| formula | space group | method | result |
|---|---|---|---|
| DyNi4B | P6/mmm | DFT (r2SCAN) | 5d-projected electron count per Dy site in the occupied bands 2.3; normalized first moment of the occupied Dy 5d projected density of states about EF -3.05 eV; 3d-projected electron count per Ni site in the occupied bands 8.8; normalized first moment of the occupied Ni 3d projected density of states about EF -2.17 eV; 2p-projected electron count per B site in the occupied bands 2.7; normalized first moment of the occupied B 2p projected density of states about EF -4.55 eV |
| monoclinic AgLa2Rh | P21/m | DFT (r2SCAN) | 5d-projected electron count per La site in the occupied bands 2.1; normalized first moment of the occupied La 5d projected density of states about EF -1.98 eV; 4f-projected electron count per La site in the occupied bands 0.2; normalized first moment of the occupied La 4f projected density of states about EF -1.95 eV; 4d-projected electron count per Rh site in the occupied bands 8.3; normalized first moment of the occupied Rh 4d projected density of states about EF -2.54 eV |
| monoclinic Cl2Cu3F6Re | C2/m | r²SCAN+rVV10 | 3d-projected electron count per Cu site in the occupied bands 9.6; normalized first moment of the occupied Cu 3d projected density of states about EF -1.38 eV; 5d-projected electron count per Re site in the occupied bands 4.3; normalized first moment of the occupied Re 5d projected density of states about EF -4.35 eV; 3p-projected electron count per Cl site in the occupied bands 5.5; normalized first moment of the occupied Cl 3p projected density of states about EF -4.29 eV |
| Li3Zn(CO3)(PO4) | P21 | DFT (r2SCAN) | 2p-projected electron count per O site in the occupied bands 5.1; mean energy of the filled oxygen 2p states measured from the valence band edge -3.22 eV |
| orthorhombic Al2Mg3Sc2 | Cmmm | DFT (r2SCAN) | 3d-projected electron count per Sc site in the occupied bands 2.1; normalized first moment of the occupied Sc 3d projected density of states about EF -1.34 eV; 3p-projected electron count per Al site in the occupied bands 2.6; normalized first moment of the occupied Al 3p projected density of states about EF -2.75 eV |
| hexagonal AsCrRh | P-62m | DFT (r2SCAN) | 3d-projected electron count per Cr site in the occupied bands 5.0; normalized first moment of the occupied Cr 3d projected density of states about EF -1.92 eV; 4d-projected electron count per Rh site in the occupied bands 8.3; normalized first moment of the occupied Rh 4d projected density of states about EF -3.05 eV; 4s-projected electron count per As site in the occupied bands 1.5; normalized first moment of the occupied As 4s projected density of states about EF -12.54 eV |
| tetragonal CaGa2IrRu | P4/nmm | DFT (r2SCAN) | 4p-projected electron count per Ga site in the occupied bands 2.2; normalized first moment of the occupied Ga 4p projected density of states about EF -3.19 eV |
| La9AlGe3S21 | R3 | DFT (r2SCAN) | 4p-projected electron count per Ge site in the occupied bands 2.2; 3p-projected electron count per S site in the occupied bands 4.7; mean energy of the filled sulfur 3p states measured from the valence band edge -1.94 eV |